Compound; Symmetry; Theory; Wavelength of the reflectance dip [nm]; Reflectance at the dip [%]
Y6C2Se3S; C2/m; r2SCAN meta-GGA; 400; 22
ZnRhCa2; Amm2, no. 38; r2SCAN meta-GGA; 400; 48
InCu6Ge; P-6m2, no. 187; r2SCAN meta-GGA; 390; 41
CrKBrCl2; P4/mmm, no. 123; r2SCAN+U+rVV10; 620; 1